Q: What does r²SCAN-D4//ωB97X-D3(BJ) give for Mo(C₄H₆)(CO)₄(g) dissociating to Mo(C₄H₆)(CO)₃(g) and CO(g) (ligand: butadiene) (remark: not checked against measurements)?
A: The bond dissociation energy at 0 K is 1.43 eV.

Q: What does LAK on r²SCAN geometries give for an H atom (neighbours In at 2.00 Å (which has 6 O), In at 2.04 Å (5 O), In at 2.17 Å (5 O); nearest O at 2.66 and 2.72 Å) at an O vacancy holding one H (charge +1; as H on metal; the missing O was bonded to 3 In; nearest metals In at 2.0 Å, In at 2.1 Å, In at 2.2 Å, In at 3.7 Å and In at 3.7 Å) in amorphous oxide of In and Ga in the atomic ratio 3:1 (remark: such values missed their lab check, which had only other elements; a learned potential made the glass)?
A: The quadrupole coupling C_Q of ²H is -0.034 MHz and the field-gradient asymmetry η is 0.43.

Q: What does transition-state theory on rev-vdW-DF2//r²SCAN+rVV10 give for the reaction Si-H* + HfCp(OMe)3 → Si-OMe* + HfH(C5H5)(OMe)2 (HfCp(OMe)3 = (cyclopentadienyl)trimethoxohafnium) on Si(100)-(2×1):H with one H per dimer atom (in-plane cell area 1.18 nm², pressure of the gas 10 Pa) (remark: this method missed its lab check on sticking probabilities; the saddle covers only part of the step)?
A: The Arrhenius activation energy of the reaction from the adsorbed state (250 °C) is 0.67 eV, the log10 of the rate constant of the reaction from the adsorbed state in s⁻¹ (250 °C) is 5.0, the log10 of the reverse rate constant in s⁻¹ (250 °C) is 10.3 and the log10 of the reaction probability per collision (250 °C) is -10.3.

Q: What does r²SCAN+rVV10 give for CO adsorbed on low-cristobalite SiO₂(101) with a surface Si–CH₃ density of 4.9 nm⁻² (molecular adsorption, coverage 0.61 nm⁻²) (remark: at best metastable, as a reacted form is lower in r2SCAN+rVV10)?
A: The shortest nonbonded distance from adsorbate C to surface O is 3.21 Å and the largest change in C-O bond length on adsorption is 0.000 Å.

Task: estimate the ωB97M-V//ωB97X-D3(BJ) result for O₂CH⁻ loss from TaCl₄(O₂CH)⁻ to form TaCl₄ in the gas phase (remark: not checked against measurements).
Answer: dissociation energy at 0 K 3.35 eV

Task: estimate the RPBE result for S at the asymmetric 31° grain boundary (-5 -3 4)/(-3 2 1) in θ-CuAl2 (lowest-energy solute arrangement identified, 3.63 per nm²) (remark: not checked against measurements; the solute changed the boundary's structure; a lower structure may exist).
Answer: segregation energy from its most stable site in bulk CuAl2 (negative if bound) (mean per solute atom) -1.02 eV

Task: estimate the r²SCAN + Kubo-Greenwood on PBEsol geometries result for randomly placed Ir vacancies in IrAl [Pm-3m] (2.8 per 100 lattice sites, or 6% of the Ir sites, atoms at rest, averaged over directions) (remark: not checked against measurements; over 15% unsure, as the sampled cells differ; the extrapolation to zero broadening is over 20% unsure; spin-orbit coupling, which is left out, would probably raise it).
Answer: residual resistivity 25.1 μΩ cm and residual resistivity per defect concentration 8.9 μΩ cm per % of sites

Task: estimate the r²SCAN ΔSCF on r²SCAN+rVV10 geometries result for a C atom (in C5HF6O2; bonded to O and 2 C; one of 2 alike) of reacted hexafluoroacetylacetone (enol) (split into C5HF6O2 (on Hf) and H (on O)) on a-HfO₂ (6.7 OH/nm²) (adsorbate coverage of 0.84 per nm²) (remark: its lab check passed, but had no case like this; one small patch, and a learned potential made the glass; other products may be lower; less sure, as electrons probably drifted into a level that the hole pulls down).
Answer: core-level C 1s binding energy (from the vacuum level of the adsorbate-free surface, calibrated to one measured line) 292.01 eV

Task: estimate the CCSD(T)//ωB97X-D3(BJ) result for the gas-phase dissociative ionization e⁻ + GaMe(NH2) → Ga(NH2) + CH3⁺ + 2 e⁻ (remark: not checked against measurements).
Answer: thermochemical threshold energy at 0 K 10.88 eV

Task: estimate the DFT-r2SCAN result for Ta at the [11̄0]-tilt Σ3 (112) coherent twin boundary in body-centered cubic Mo (replacing Mo, 2.74 solute atoms per nm²) (remark: the solute's site lies off the boundary plane).
Answer: shortest Ta-Mo distance 2.76 Å, Bader charge of the Ta solute 0.60 e and expansion normal to the boundary, relative to the clean one 0.03 Å

Q: What does PBEsol on r²SCAN+rVV10 geometries give for a tetragonal BaTiO₃(001) thin film (space group P4mm) with palladium (001) top and bottom electrodes shorted together (16 cation planes thick, ending in TiO2 below and BaO above, fcc Pd strained to fit the film, abrupt single-domain model, polarized toward the top interface) (remark: not checked against measurements)?
A: The out-of-plane electric field in the film (negative if it opposes the polarization) is 0.6 MV/cm.

Q: What does RPBE give for the Sn_Co defect in hcp cobalt [P6₃/mmc] (remark: this method missed its lab check)?
A: The lowest principal value of the elastic dipole (positive if it expands the crystal) is 10.5 eV, the middle principal value of the elastic dipole (positive if it expands the crystal) is 10.5 eV and the highest principal value of the elastic dipole (positive if it expands the crystal) is 11.6 eV.

Task: estimate the DFT-r2SCAN result for an In atom (neighbours O at 2.00, 2.12, 2.13 and 2.18 Å; H at 1.93 Å; nearest metal Ga at 3.08 Å; 1.93 Å from the defect) at an O vacancy holding one H (charge 0; as H on metal; the missing O was bonded to 2 In and 1 Zn; nearest metals In at 1.8 Å, In at 2.0 Å, In at 2.6 Å, Ga at 3.2 Å and Ga at 3.3 Å) in amorphous InGaZnO₄ generated with a cooling rate of 270 K/ps (remark: not checked against measurements; a learned potential made the glass; this method's Ga and In couplings were 30 to 70% too small in two measured radicals; the isotropic part lacks core polarization; this form is never the stable one in HSE06).
Answer: isotropic ¹¹⁵In hyperfine coupling 146 MHz, principal ¹¹⁵In hyperfine value (smallest in size) 137 MHz, principal ¹¹⁵In hyperfine value (middle in size) 138 MHz and principal ¹¹⁵In hyperfine value (largest in size) 163 MHz

Task: estimate the CCSD(T)//ωB97X-D3(BJ) result for the gas-phase dissociation GeMe2(OH)2 → GeMe2(OH) + OH (remark: not checked against measurements).
Answer: bond dissociation energy at 0 K 4.71 eV

Q: What does B3LYP-D4/C-PCM with no outer waters give for [BaF(H₂O)₇]⁺(aq) (distorted dodecahedral, singlet)?
A: The O-H bond length of the most positive H is 0.970 Å, the zero-point energy is 421.4 kJ/mol and the coordination number of Ba is 8.

Q: What does rev-vdW-DF2 give for the reaction C6H6* → cyclo[CCHCHCHCHCH]* + H* on Ni(111)?
A: The C-H distance in the transition state (breaking bond) is 1.85 Å, the magnitude of the transition state's imaginary frequency (rigid slab) is 796 cm-1, the net Bader charge on the adsorbate in the transition state is -0.44 e and the zero-point correction to the forward barrier is -0.20 eV.

Task: estimate the r²SCAN on r²SCAN+rVV10 geometries result for a surface O atom (bonded to 6 La; 2.0 Å below the adsorbate-free surface's top heavy atom) beside the adsorbed product of the step MoO2Cl2 → MoO2Cl* + Cl* on pristine (0001) facet of hexagonal-phase La₂O₃ (adsorbate coverage of 0.83 per nm²) (remark: the product may have lower forms).
Answer: Bader charge of O (ground state) -1.43 e

Task: estimate the DFT-HSE06 result for wurtzite Al₀.₆₇Sc₀.₃₃N with substitutional Mg (8.33% of cations) and substitutional O (8.33% of anions) (cell and ions relaxed to zero stress, one Al₂₈Sc₁₆Mg₄N₄₄O₄ SQS cell, single ferroelectric domain) (remark: not checked against measurements).
Answer: elastic constant C11 296 GPa, elastic constant C12 149 GPa, elastic constant C13 131 GPa, elastic constant C33 177 GPa and elastic constant C44 105 GPa

Task: estimate the DFT-r2SCAN result for an O atom (bonded to 2 In and 1 Ga; 3.75 Å from the defect) at an O vacancy holding one H (charge -1; as H on metal; the missing O was bonded to 2 In and 2 Zn; nearest metals In at 1.7 Å, Zn at 1.9 Å, Zn at 2.0 Å, Zn at 2.6 Å and Zn at 3.3 Å) in a-In–Ga–Zn–O with cation ratio In:Ga:Zn = 1:1:2 (remark: such values missed their lab check; a learned potential made the glass; it may ionize in a larger cell; metals trap two of the electrons, and in HSE06 such forms are almost never as stable as charge +1; includes a lasting rearrangement of the glass).
Answer: quadrupole coupling C_Q of ¹⁷O 3.60 MHz and field-gradient asymmetry η 0.56

Q: What does r²SCAN with spin–orbit coupling + Boltzmann transport with a constant mean free path give for Ca2MgPd2 [Immm] (r2SCAN structure, axes a < b < c) (remark: not checked against measurements)?
A: The transverse orbital magnetoresistance Δρ/ρ (averaged over three axes, with field times mean free path at 100 T nm) is 1.3 %, the transverse orbital magnetoresistance Δρ/ρ (averaged over three axes, with field times mean free path at 1000 T nm) is 33 %, the longitudinal orbital magnetoresistance Δρ/ρ (averaged over three axes, with field times mean free path at 100 T nm) is 0.73 % and the longitudinal orbital magnetoresistance Δρ/ρ (averaged over three axes, with field times mean free path at 1000 T nm) is 14 %.

Q: What does ωB97X-D3(BJ) give for gaseous La(tBu)Cl2⁻ (doublet, anion of: (tert-butyl)dichlorolanthanum)?
A: The zero-point energy is 3.277 eV.

Task: estimate the PBEsol ΔSCF on r²SCAN+rVV10 geometries result for an O atom (in C2H3O2; bonded to C; accepting an H bond from O) of reacted acetic acid (split into C2H3O2 (on Al) and H (on O)) on clean (0001) face of Al₂O₃ in the alpha phase (adsorbate coverage of 0.73 per nm²) (remark: other products may be lower).
Answer: core-level O 1s binding energy (from the vacuum level of the adsorbate-free surface, calibrated to one measured line) 537.16 eV and core-level O 1s binding-energy shift (relative to the substrate's own line) 1.70 eV

Q: What does B2GP-PLYP-D3(BJ)//ωB97X-D3(BJ) give for the gas-phase dissociative ionization e⁻ + Al(NEtMe)3 → Al(NEtMe)2 + NEtMe⁺ (rearranged) + 2 e⁻ (remark: not checked against measurements)?
A: The thermochemical threshold energy at 0 K is 9.10 eV.

Task: estimate the scalar-relativistic LDA result for an isolated pair of neutral B and As atoms (lowest electronic state found, relative to the separate atoms) (remark: not checked against measurements).
Answer: interaction energy (0.1 Å apart) 11464.2 eV, interaction energy (0.125 Å apart) 7935.8 eV, interaction energy (0.15 Å apart) 5728.8 eV, interaction energy (0.2 Å apart) 3253.5 eV, interaction energy (0.25 Å apart) 2028.6 eV and interaction energy (0.3 Å apart) 1364.7 eV